{"formula": "m-hafnium dioxide", "case": "substitutional manganese impurity at the hafnium site, N↑ − N↓ equivalent to 4 μB at q = +1 and 3 μB at q = 0", "xc": "HISS", "remark": "the spin is unsure; such values missed their lab check", "classical (Franck-Condon) emission energy for radiative electron capture at charge +1 [eV]": 4.20}